[WC] hexagonal CuGaN2Ti4 in P-6m2, No. 187, neutral Ga_N, 32-site supercell, all Δμ = 0 relative to the elemental phases (remark: doubtful: it includes the strain energy of another functional's geometry): formation energy = 8.09 eV
[DFT-PBEsol] monoclinic Ca3Cu4Si2 in C2/m, No. 12: elastic Debye temperature = 312.6 K
[DFT-PBEsol] monoclinic BiFO3S(010) in P21/m, No. 11, thickness t = 7.1 Å: ionization potential = 6.28 eV
[r²SCAN+SOC] YZr2Zn9 in C2/m, Sc substituting for Zr, 1 in 6 (remark: doubtful: it includes the strain energy of another functional's geometry): substitution energy = -0.08 eV
[hybrid DFT (HSE06)] Cu2HgSnSe2Te2 in C2, In substituting for Sn, 25% In: density of states within about 0.4 eV of the Fermi level = 0.249 states/eV per atom
[DFT (r2SCAN)] tetragonal Se4SiY5(100) in I4/m, No. 87, thickness t = 4.5 Å: work function = 2.76 eV
[MS0] Cs2NiH4 in I4/mmm, (100) surface, 12.2 Å film: ionization potential = 2.81 eV
[hybrid DFT (HSE06)] AuInBi in P3m1, neutral Bi-on-In antisite (site 3 of 3), 36-atom cell, from the pure elements (remark: doubtful: it includes the strain energy of another functional's geometry): formation energy = 0.50 eV